Simulation summary

## W (Pm-3n), Na substituting for W (14-fold site), 1 in 32
r²SCAN+SOC results
near-Fermi-level density of states (DOS, window half-width ≈ 0.4 eV): 0.389 states/eV per atom

## In5AlN5As (P1), Ga substituting for In (site 3 of 5), 1 in 10
LDA results
near-Fermi-level density of states (DOS, window half-width ≈ 0.4 eV): 0.072 states/eV per atom

## Sr2AuGa4Ge3 (P-4m2, #115), Cd_Au defect, 1 of 4 replaced
r²SCAN+SOC results
near-Fermi-level density of states (DOS, window half-width ≈ 0.4 eV): 0.287 states/eV per atom

## YGa4Al (Pmma), Cd substituting for Al, 1 in 4
HSE06 results
near-Fermi-level density of states (DOS, window half-width ≈ 0.4 eV): 0.320 states/eV per atom

## LaCu5 (F-43m, #216)
r²SCAN+SOC results
near-Fermi-level density of states (DOS, window half-width ≈ 0.4 eV): 0.452 states/eV per atom

## Ru3CoNi2Al6 (I4/mmm, #139), Al_Ru⁰ defect (site 2 of 2), 24-atom simulation cell
r²SCAN-L results
near-Fermi-level density of states (DOS, window half-width ≈ 0.4 eV): 0.362 states/eV per atom

## Fe2RhAu (P4/mmm, #123), Ga_Au defect, 1 of 8 replaced
vdW-DF2 results
near-Fermi-level density of states (DOS, window half-width ≈ 0.4 eV): 0.899 states/eV per atom
spin polarization near the Fermi level: -34.01 %
net magnetic moment of the simulation cell (spin only): 50.19 μ_B
maximum local spin moment: 2.775 μ_B

## Sn2Si6C7Ge (Cm, #8)
OFR2 results
near-Fermi-level density of states (DOS, window half-width ≈ 0.4 eV): 0.069 states/eV per atom

## ScMoB2 (Amm2, #38), Sc_Mo⁰ defect, 28-atom simulation cell
HSE06 results
near-Fermi-level density of states (DOS, window half-width ≈ 0.4 eV): 0.254 states/eV per atom

## SrAuZn2Ga (I4mm), neutral Au-on-Zn antisite, 25-atom cell
PBEsol results
near-Fermi-level density of states (DOS, window half-width ≈ 0.4 eV): 0.460 states/eV per atom

## dimagnesium germanide (Mg2Ge) (P4/nmm, #129), Al_Mg defect (12-fold site), 1 of 16 replaced
PBEsol results
near-Fermi-level density of states (DOS, window half-width ≈ 0.4 eV): 0.271 states/eV per atom

## YNi2Al2 (I4/mmm, #139), Al_Ni⁰ defect (4-fold site), 30-atom simulation cell
MS-PBEl results
near-Fermi-level density of states (DOS, window half-width ≈ 0.4 eV): 0.664 states/eV per atom

## W2MoVTe8 (Pmm2, #25), Fe_W defect (site 1 of 2), 1 of 4 replaced
rVV10 results
near-Fermi-level density of states (DOS, window half-width ≈ 0.4 eV): 0.300 states/eV per atom
net magnetic moment of the simulation cell (spin only): 0.010 μ_B
maximum local spin moment: 0.903 μ_B

## CdPd3O4 (Pm-3n, #223)
HSE06 results
near-Fermi-level density of states (DOS, window half-width ≈ 0.4 eV): 0.054 states/eV per atom

## RhAg2In (P4/mmm, #123)
optB86b-vdW results
near-Fermi-level density of states (DOS, window half-width ≈ 0.4 eV): 0.289 states/eV per atom

## Mn23C6 (Fm-3m)
r2SCAN results
remark: doubtful
near-Fermi-level density of states (DOS, window half-width ≈ 0.4 eV): 0.700 states/eV per atom
spin polarization near the Fermi level: 6.16 %
maximum local spin moment: 3.490 μ_B